First-principles data

According to PBE+D3(BJ), In_Mo in 2H-MoS2 [P6_3/mmc] (under +1% of biaxial strain in the (0001) plane, 1 in 8) (remark: doubtful) has a net spin moment of the cell of 0.319 μB and a largest spin moment on one atom of 0.045 μB.
At the PBE0@PBE level, a sheet of SnGeSe2 [P21/m] (2 layers) shows a calculated band gap of 1.69 eV.
According to rSCAN, Pt2Si3 [P63/mmc] has a density of states within about 0.2 eV of the Fermi level of 0.251 states/eV per atom.
According to DFT-LDA, monoclinic Cd2ZnS2Se(010) [Cm] (8.0 Å film) has an ionization potential of 6.01 eV.
At the DFT (PBE) level, hexagonal Pt2B(10-10) [P6_3/mmc] (7.6 Å film) shows a work function of 5.25 eV.
According to SevenNet-l3i5 (machine-learned potential), trigonal ordered Hg0.5Zn0.5Se [P3m1] has a bulk modulus of 47 GPa.
According to DFT (PBE), orthorhombic TiCoSi [Pnma] (remark: doubtful: it includes the strain energy of another functional's geometry) has an energy of formation of -0.81 eV per atom.
At the r2SCAN meta-GGA level, neutral V_N (next to 4 Hf and 2 Ti) in tetragonal ordered Hf0.5Ti0.5N [P4/mmm] (32-atom cell) shows a mean outward shift of the defect site's first shell of neighbours of 0.007 Å and a largest shift of a host atom of 0.014 Å.